Computed values

With r2SCAN molecular dynamics, we obtain for the recoil ejection of MoF from the surface of molybdenum (100) (clean starting surface, added fluorine coverage 1.3 nm⁻²) (kick along the outward normal to the group MoF as a whole with ligands that it shared with its neighbours, which has 9 Mo-Mo and 1 F-Mo bonds to the surface and whose Mo lies 1.69 Å below the highest atom, 0.79 nm² cell at 0 K) (remark: not checked against measurements) an estimated asymptotic outward kinetic energy of MoF for an initial recoil energy of 7.926 eV of 0.20 eV and an estimated asymptotic outward kinetic energy of MoF for an initial recoil energy of 10.83 eV of 3.19 eV.